Calculated properties

Within DFT (PBEsol), a Bi cluster with 3 atoms on θ-TaN(0001), the next N sites being fully occupied by NH (most stable structure located, not reacted with the substrate) (remark: the same calculation in r2SCAN+rVV10 missed its lab check; an idealized termination) is found to have an E_b = (E_slab + n E_atom − E_cluster/slab)/n of 2.03 eV. Within DFT (PBEsol), the band of the bend of OH bonded to Si (the higher in wavenumber of 2 such; one mode per cell) at the reacting site before the step O-Ru(C5H5)* + H2O + H2O → O-Ru(OH)* + CpH + H2O (earlier: RuCp2 binds at O-H and loses Cp as CpH) on α-cristobalite SiO2(101) with 4.9 single silanols per nm² (1.6 nm² cell) (remark: such values missed their lab check in r2SCAN+rVV10) is found to have a harm. freq. of 1052 cm-1.